First-principles data

Crystal, Case, Functional, Remark, Energy of the transition state relative to the gas-phase reactant [eV]
RuCl4* dissociation to RuCl3* + Cl* on Cl/Ru(0001) with an initial coverage of 5.9 Cl atoms/nm², simulation cell of 1.02 nm² in the surface plane, optB88-vdW//rev-vdW-DF2, "the same calculation in rev-vdW-DF2 missed its lab check on clean surfaces' barriers; the barrier may be too high, as the path starts above the reactants' lowest state; any barrier to entering the layer is left out; only an estimate, as no saddle converged", -2.40
dissociation of adsorbed H2O into adsorbed OH and H on (CH3)3CN-precovered Mo(110) (2.9 (CH3)3CN per nm²), simulation cell of 1.75 nm² in the surface plane, r2SCAN+rVV10//rev-vdW-DF2, the same calculation in rev-vdW-DF2 missed its lab check on clean surfaces' barriers; any barrier to entering the layer is left out, -0.26